Calculated properties

The reaction GeCl2(g) + H* → GeHCl2* (insertion in a surface bond) at a surface Ge atom on H-passivated Ge(111) (1.25 nm² cell) was studied in transition-state theory on HSE06-D3(BJ)//r²SCAN+rVV10 (remark: not checked against measurements), where its log10 of the rate of crossing the barrier in s⁻¹ (from the gas at 1 Torr, per free site, 300 °C) equals -2.7, its log10 of the rate of crossing the barrier in s⁻¹ (from the gas at 1 Torr, per free site, 400 °C) equals -2.1, its log10 of the rate of crossing the barrier in s⁻¹ (from the gas at 1 Torr, per free site, 500 °C) equals -1.6, its log10 of the rate constant of crossing the barrier in s⁻¹ (from the adsorbed state, 300 °C) equals 3.0, its log10 of the rate constant of crossing the barrier in s⁻¹ (from the adsorbed state, 400 °C) equals 4.4 and its log10 of the rate constant of crossing the barrier in s⁻¹ (from the adsorbed state, 500 °C) equals 5.4.
The etch step (*N)2SiF2 + FNO(g) → (*N)SiF3 + *N(NO) (FNO breaking the Si-N back bond; once the site has reacted with 1 HF; the site also has a dative bond to *NH2) on β-Si3N4(0001) with 6.0 F and 6.0 NH per nm² (1.50 nm² cell) was studied in transition-state theory on rev-vdW-DF2//r²SCAN+rVV10 (remark: r2SCAN+rVV10 missed its lab check on barriers; a lower path may exist), where its log10 of the rate of crossing the barrier in s⁻¹ (from the gas at 1 Torr, per free site, 25 °C) equals -6.2, its log10 of the rate of crossing the barrier in s⁻¹ (from the gas at 1 Torr, per free site, 250 °C) equals -3.3, its log10 of the rate of crossing the barrier in s⁻¹ (from the gas at 1 Torr, per free site, 600 °C) equals -1.5, its log10 of the rate constant of crossing the barrier in s⁻¹ (from the adsorbed state, 25 °C) equals 0.0, its log10 of the rate constant of crossing the barrier in s⁻¹ (from the adsorbed state, 250 °C) equals 4.5 and its log10 of the rate constant of crossing the barrier in s⁻¹ (from the adsorbed state, 600 °C) equals 6.9.
Within transition-state theory on HSE06-D3(BJ)//r²SCAN+rVV10 with a ωB97M-V cluster correction, the reaction P(SiH3)3(g) → P(SiH3)2* + SiH3* (dissociative adsorption) at the two atoms of one dimer (bare Si and bare Si) on otherwise Cl-covered Si(001)-2×1 (2.36 nm² cell) (remark: r2SCAN+rVV10 missed its lab check on barriers) is found to have a log10 of the rate of crossing the barrier in s⁻¹ (from the gas at 1 Torr, per free site, 600 °C) of 4.0, a log10 of the rate of crossing the barrier in s⁻¹ (from the gas at 1 Torr, per free site, 800 °C) of 3.1, a log10 of the rate of crossing the barrier in s⁻¹ (from the gas at 1 Torr, per free site, 1000 °C) of 2.5, a log10 of the rate constant of crossing the barrier in s⁻¹ (from the adsorbed state, 400 °C) of 9.0, a log10 of the rate constant of crossing the barrier in s⁻¹ (from the adsorbed state, 600 °C) of 9.8 and a log10 of the rate constant of crossing the barrier in s⁻¹ (from the adsorbed state, 800 °C) of 10.3.
Within transition-state theory on RPBE//r²SCAN+rVV10, the reaction O-SiH2(NHtBu)* + NH2 → O-SiH(NHtBu)* + NH3 (hydrogen abstraction by a radical; following O-H* + SiH2(NHtBu)2 → O-SiH2(NHtBu)* + tBuNH2; the grafted Si is bonded to one O of the surface) on hydroxylated α-cristobalite SiO₂(101) (single silanols, 4.9 OH/nm²) (1.63 nm² cell) (remark: not checked against measurements; depends by tenths of an eV on whether the radical is hydrogen-bonded; depends on whether the radical takes a hydrogen bond) is found to have a log10 of the rate of crossing the barrier in s⁻¹ (from the gas at 1 Torr, per free site, 100 °C) of 3.3, a log10 of the rate of crossing the barrier in s⁻¹ (from the gas at 1 Torr, per free site, 200 °C) of 3.4, a log10 of the rate of crossing the barrier in s⁻¹ (from the gas at 1 Torr, per free site, 300 °C) of 3.5 and a log10 of the rate of crossing the barrier in s⁻¹ (from the gas at 1 Torr, per free site, 400 °C) of 3.6.